Simulation summary

Within r²SCAN, a substitutional Au impurity at the Ir site in ZrIr2Cu in P4/mmm (12.5% Au doping) is found to have a density of states within about 0.4 eV of the Fermi level of 0.475 states/eV per atom.

Within BEEF-vdW, CoCu6Al in Pmmm is found to have a density of states within about 0.4 eV of the Fermi level of 0.496 states/eV per atom and a largest spin moment on one atom of 1.385 μB.

A neutral vacant N site (next to 3 Hf and 3 Mo) in HfMoN2 in P-6m2 (32-atom supercell) was studied in r²SCAN, where its density of states within about 0.4 eV of the Fermi level equals 0.363 states/eV per atom.

Within BEEF-vdW, a substitutional Co impurity at the Pd site (site 4 of 5) in NbFePd14 in P4/mmm (1 of 28 replaced) is found to have a density of states within about 0.4 eV of the Fermi level of 0.965 states/eV per atom, a spin polarisation near the Fermi level of -17.18 %, a net spin moment of the cell of 10.4 μB and a largest spin moment on one atom of 3.194 μB.

Within r²SCAN, a substitutional Cu impurity at the Rh site in TiRh3 in Pm-3m (1 of 24 replaced) is found to have a density of states within about 0.4 eV of the Fermi level of 0.816 states/eV per atom.

Within HSEsol, neutral Y on the La site in La3Y3ScSe8 in R-3m (30-atom supercell) is found to have a density of states within about 0.4 eV of the Fermi level of 0.410 states/eV per atom.

Within r²SCAN, a neutral vacant Sb site (9-fold site) in ZrSb in Cmcm (36-atom supercell) is found to have a density of states within about 0.4 eV of the Fermi level of 0.579 states/eV per atom.

Within r²SCAN+D3(BJ)-ATM, a neutral vacant Ag site in CaAg2Zn2 in I4/mmm (25-atom supercell) is found to have a density of states within about 0.4 eV of the Fermi level of 0.428 states/eV per atom.